Simulation summary

Calculations on substitutional Br on the S site (Br_S) in α-SnS in Pnma (on 1 of 16 sublattice sites) with vdW-DF3-opt1 (remark: doubtful: it includes the strain energy of another functional's geometry) yield a substitution energy of 0.31 eV.
With r²SCAN, we obtain for the (100) face of orthorhombic CuKO2 in Cmcm (8.9-Å-thick slab) an ionization potential of 3.75 eV.
With HSE, we obtain for substitutional Na on the Ag site (Na_Ag) in chalcopyrite AlAgSe2 (on 1 of 10 sublattice sites) a substitution energy of -1.56 eV.
Calculations on the (001) face of orthorhombic Pt3Nb2 in Immm (14.2-Å-thick slab) with r²SCAN+SOC (remark: doubtful: it includes the strain energy of another functional's geometry) yield a surface energy of 2.60 J/m2.
With r²SCAN, we obtain for monoclinic AlScGaN2P in Cm an electron effective mass of 0.37 m_e.
Calculations on BaGeAs in P-6m2 with MACE-MPA-0 (machine-learned potential) yield a volume of 28.9 Å³/atom.
Calculations on the (110) face of orthorhombic Al2Fe3B2 in Cmmm (14.2-Å-thick slab) with optB88-vdW yield a magnetic moment of 0.37 μB/atom.
Calculations on a 2D form of triclinic SiAsS in P-1 (2 ML) with r²SCAN+D3(BJ) yield a calculated band gap of 1.77 eV.
Calculations on the (001) face of monoclinic NbAlO4 (12.3-Å-thick slab) with HSE06@PBE yield an ionization potential of 8.11 eV.
With LDA, we obtain for MgAl2Se4 in P-42m a calculated widest gap near the Fermi level of 2.053 eV and a calculated gap between filled and empty levels of 2.053 eV.
Calculations on a sheet of Ca2In2S5 in P-3m1 (1 layer) with rSCAN yield an electron affinity of 4.59 eV.
With r²SCAN, we obtain for substitutional Sb on the Si site (Sb_Si) (4-fold site) in rhombohedral NiCoMo2Si2 in R3m (on 1 of 8 sublattice sites) a density of states within about 0.4 eV of the Fermi level of 0.903 states/eV per atom.